Simulation summary

Task: estimate the r2SCAN result for Sn on Hf's site next to interstitial F in monoclinic HfO2 [P21/c] (charge -1).
Answer: Bader effective charge of an individual Hf atom at a distance of 4.3 Å from the defect center 2.65 e and Bader effective charge of an individual O atom at a distance of 4.3 Å from the defect center -1.27 e